SiH$_{4}$(ads) → SiH$_{3}$(ads) + H(ads) on Mo(321) at a F precoverage of 10.8 nm⁻², cell cross-section 1.11 nm^2
functional: r²SCAN+rVV10//rev-vdW-DF2
remark: the same calculation in rev-vdW-DF2 missed its lab check on clean surfaces' barriers; the saddle has no imaginary mode on a rigid slab; the layer rearranges into a higher form than its reference, and a lower one may exist
E$_{TS}$ − E(gas-phase reactant): -0.76 eV

reaction Rh(hfac)(CO)2* → Rh(CO)2* + hfac* on Rh(211) precovered with 5.6 CO per nm², 1.78 nm² cell, hfac: hexafluoroacetylacetonate
functional: RPBE//rev-vdW-DF2
remark: the barrier may be too high, as the path starts above the reactants' lowest state; DFT didn't follow the whole path
E$_{TS}$ − E(gas-phase reactant): 2.59 eV

reaction Ru(C2H5)Cp(CO)2* → Ru(cyclo[CCHCHCHCH])(C2H5)(CO)2* + H* on Ru(0001) precovered with 5.0 C2H5 per nm², cell cross-section 1.59 nm^2
functional: r²SCAN+rVV10//rev-vdW-DF2
remark: the same calculation in rev-vdW-DF2 missed its lab check on clean surfaces' barriers; the layer rearranges into a higher form than its reference, and a lower one may exist; the search may have missed a lower arrangement of the layer; any barrier to entering the layer is left out
E$_{TS}$ − E(gas-phase reactant): -1.17 eV